Calculated properties

| crystal | symmetry | system | method | remark | result |
|---|---|---|---|---|---|
| V_As near the HfO$_{2}$/GaAs(001) interface (Ga-terminated GaAs) | - | 4.7 Å into the GaAs from interface 1, the upper cation-terminated (001) face of GaAs against HfO2, at a site bonded to 4 Ga | HSE06 | one site in one model; shallow levels aren't counted; the defect moves or rebonds away from this site | stable charge with the Fermi level at the VBM of GaAs 1 e; stable charge with the Fermi level at the CBM of GaAs -3 e |
| amorphous Ga-Zn-O with Ga:Zn = 2:1 | - | O atom (bonded to 2 Ga and 1 Zn; 3.90 Å from the defect) at interstitial H (charge -1; as a hydroxyl; nearest metals Ga at 2.4 Å, Zn at 2.4 Å, Zn at 2.5 Å, Ga at 3.0 Å and Ga at 3.4 Å) | r²SCAN | not checked against measurements; a learned potential made the glass; metals trap two of the electrons; includes a lasting rearrangement of the glass; without the cell's charged background, about 0.2 eV higher per unit of positive charge; with the core hole its sign may differ | initial-state O 1s binding-energy shift (relative to its element's mean in the defect-free film) -0.16 eV; initial-state O 1s binding-energy shift (relative to the same atom without the defect) 0.20 eV |
| gas-phase dissociative electron attachment e⁻ + LaPhCl2 → LaCl2 + Ph⁻ | - | - | ωB97M-V//ωB97X-D3(BJ) | not checked against measurements | thermochemical threshold energy at 0 K 2.36 eV |
| missing Mo atom near the interface between an amorphous SiO$_{2}$ overlayer and monolayer MoS$_{2}$ | - | 3.1 Å into the monolayer MoS2 from interface 2, at a site bonded to 6 S, Fermi level at the VBM of monolayer MoS2, against bcc Mo | HSE06+D3(BJ) | one site in one model; includes a wider rearrangement of the stack; the carrier is trapped on other atoms nearby; not converged with the cell's size; a hybrid's energy for a metal is a doubtful reference; not checked against measurements | formation energy (charge 0) 7.81 eV |
| elemental rhodium (Rh) | Fm-3m, no. 225 | Sb diffusing by the vacancy mechanism, on Rh's site, paired with a vacancy of Rh | PBEsol on r2SCAN geometries | the same calculation in r2SCAN missed its lab check on differences between solutes | activation energy of diffusion with equilibrium vacancies 3.76 eV; activation energy of diffusion at a fixed vacancy concentration 1.59 eV |
| Ti$_{2}$CN | I4$_{1}$/amd, no. 141 | Os substituting for C, an ordered alloy | r²SCAN | not checked against measurements | solution energy (against bulk Os and diamond) 8.00 eV |
| MgO | Fm-3m | Al on Mg's site next to N on O's site, charge +1, spin 1/2, about C2v symmetry, nucleus: O with 6 Mg at 2.10 to 2.14 Å, 2.93 Å from the atom with the most spin, mean of 2 alike | HSE06 | - | net p spin on the atom (in its PAW sphere) 0.038 electrons |
| AlN(10-10) with coadsorbed NH$_{2}$ and H, one on each first-layer Al and N atom, respectively | - | intact adsorbed TiCl4, coverage 1.08 per nm² | r2SCAN on r2SCAN+rVV10 geometries | - | shift of the vacuum level by the adsorbate (relative to the adsorbate-free surface) 2.02 eV |
| Al$_{2}$O$_{3}$ on In$_{3}$GaZn$_{2}$O$_{8}$ (both amorphous) | - | In atom (bonded to 5 O at 2.07 to 2.44 Å; 5.2 Å from the defect's centre; 0.6 Å into the amorphous Al2O3 from the interface) at an O vacancy with added H (charge +3; 0.9 Å into the amorphous In3GaZn2O8 from the interface) in a stack | HSE06 ΔSCF | atoms' shifts narrowly missed their lab check; one small model of the interface; includes a wider rearrangement of the stack; atoms move off their sites; the passivant doesn't stay bonded at the defect | core-level In 3d binding-energy shift (relative to the same atom without the defect) 1.06 eV |
| amorphous In-Ga-O with In:Ga = 1:2 | - | In atom (bonded to 6 O; to 5 O without the defect; 3.37 Å from the defect) at an O vacancy (charge +2; the missing O was bonded to 2 Ga; nearest metals Ga at 2.2 Å, Ga at 2.7 Å, Ga at 2.9 Å, In at 3.4 Å and In at 3.5 Å) | HSE06 on r2SCAN geometries | such values missed their lab check, which had only other elements; a learned potential made the glass | quadrupole coupling C_Q of ¹¹⁵In 236 MHz |
| uncoated TiC(100) substrate | - | ordered monolayer of the thiol C10H5F17S (R-SH → RS* + ½ H2, R = 1H,1H,2H,2H-perfluorodecyl), 2.68 molecules per nm², 1 per cell | rev-vdW-DF2 | this kind of calculation missed its lab check; such changes were mostly too negative | change in work function on coating -0.15 eV |
| a regular Al-O bond near the interface of Al2O3 on In0.5Ga0.5As(110) | - | 1.8 Å into the amorphous Al2O3 from interface 1, the upper (110) face of In0.5Ga0.5As against Al2O3, total charge 0, reaction: Al-O + H2 → Al-H + H-O | RPBE | one path at one site in one model; may include a change elsewhere in the stack; no saddle lies above both ends; not checked against measurements | forward barrier 0.95 eV; reverse barrier 0.00 eV |
| Be and Hf co-doped wurtzite GaN (8.33% and 8.33% of cation sites, respectively) | - | stress-free, one quasi-random Ga40Be4Hf4N48 cell | HSE06 | not checked against measurements | longitudinal sound speed along c at open circuit 7.44 km/s |
| shorted metal-ferroelectric-metal structure of Pca2_1 Hf$_{0.5}$Zr$_{0.5}$O$_{2}$(001) with Ti-terminated TiN(111) as top and bottom electrodes | - | 8 cation planes thick, ordered alloy, rock-salt TiN strained to fit the film, abrupt single-domain model, polarization counted from cubic fluorite, with Ru in place of the metal of the electrode's first plane at its top interface, polarized toward the top interface | HSE06 band edges on the r2SCAN+rVV10 line-up | this method missed its lab check | electron barrier (interface that the polarization points away from) 1.57 eV; electron barrier (interface that the polarization points toward) 3.10 eV; hole barrier (interface that the polarization points away from) 4.26 eV; hole barrier (interface that the polarization points toward) 2.72 eV |
| GaN (P63mc) with Zr on 6.25% of the Ga sites (2.7×10²¹ cm⁻³) | - | periodic array of neutral dopants, at the undoped r2SCAN lattice, no spin-orbit coupling | TASK on r2SCAN geometries | not checked against measurements; one dopant per cell can't show mixed charge states; dopant states pin the Fermi level, so the carrier count is an estimate | number of free electrons per dopant 0.58 |
| CH$_{2}$CC* dissociating to CHCC* + H* on Al/Cu-terminated η2-CuAl(001) (b < c < a) | - | - | r2SCAN+rVV10//rev-vdW-DF2 | the same calculation in rev-vdW-DF2 missed its lab check | activation barrier from the adsorbed reactant 1.34 eV |
| unsaturated bond on Si coordinated by two Si atoms and one O atom close to where the HfO$_{2}$/SiO$_{2}$ film meets the Si(001) surface (model 2) | - | 0.5 Å into the Si from interface 1, the upper (001) face of Si against SiO2, total charge -1, reaction: Si-H + H in a bond of the channel → bare Si + H2 | r2SCAN + transition-state theory with a kT/h prefactor | one path at one site in one model; the bonds that change differ from those named; an end point may not be fully relaxed; the reactants have a lower arrangement; the same calculation in HSE06 missed its lab check | log10 of the zero-point-corrected forward rate per second (at 125 °C) 0.2; log10 of the zero-point-corrected forward rate per second (at 400 °C) 5.7 |
| decomposition of chemisorbed or physisorbed Hf(NH$_{2}$)I$_{3}$ to surface-bound Hf(NH$_{2}$)I$_{2}$ and I on Hf/N-terminated HfN(100) | - | - | rev-vdW-DF2 | - | Hf-I distance in the transition state (breaking bond) 4.14 Å; magnitude of the transition state's imaginary frequency (rigid slab) 24 cm-1; net Bader charge on the adsorbate in the transition state -0.98 e; zero-point correction to the forward barrier -0.01 eV |
| α-quartz silicon(IV) oxide | P3$_{2}$21, no. 154 | Zr-vacancy pair (Zr$_{Si}$–Vac$_{Si}$), net spin 0 μB at charge 0 and 1 μB at charge -1 | DD-r2SCAN | - | transition level above valence band (0/-1) 3.88 eV; transition level below conduction band (0/-1) 6.70 eV |
| amorphous phase of In-Ga-Zn-O with 1:3:2 cation stoichiometry | - | O atom (bonded to 1 In, 1 Ga and 1 Zn; 2.95 Å from the defect) at interstitial H (charge -1; as H on metal; nearest metals Zn at 1.7 Å, Zn at 1.7 Å, Ga at 2.6 Å, Ga at 3.0 Å and Zn at 3.6 Å) | r²SCAN | such values missed their lab check; a learned potential made the glass; usually not the lowest form at this charge | quadrupole coupling C_Q of ¹⁷O 5.53 MHz; field-gradient asymmetry η 0.39 |
| O vacancy with added N near the Al$_{2}$O$_{3}$/GaN(0001) interface | - | 1.1 Å into the amorphous Al2O3 from interface 2, the N face, (000-1), of GaN against Al2O3 | HSE06 | one site in one model; this method missed its lab check | transition level above valence band of GaN (+1/0) 0.62 eV; transition level above valence band of GaN (0/-1) 1.92 eV |
| the reactant complex of the gas-phase ligand exchange Hf(CH3O)2(CH3)2 + Al(CH3)3 → Hf(CH3O)(CH3)3 + Al(CH3O)(CH3)2 | - | singlet | PBE0-D3(BJ)//ωB97X-D3(BJ) | not checked against measurements | enthalpy at 298 K relative to the separated reactants -80.2 kJ/mol |
| Si (Fd-3m) with Be on 0.781% of the Si sites (3.9×10²⁰ cm⁻³) | - | periodic array of neutral dopants, at the undoped r2SCAN lattice, no spin-orbit coupling | TASK on r2SCAN geometries | the same calculation in HSE06 missed its lab check | calculated change in the band gap on doping (between the host-like band edges) -0.107 eV |
| HfSiO4 | I41/amd | Cu on Hf's site, charge -2, spin 1/2, about C2v symmetry, nucleus: Hf with 8 O at 2.01 to 2.30 Å, 3.57 Å from the atom with the most spin, mean of 2 alike | r2SCAN on HSE06 geometries | - | net spin on the atom (in its Voronoi cell) -0.001 electrons |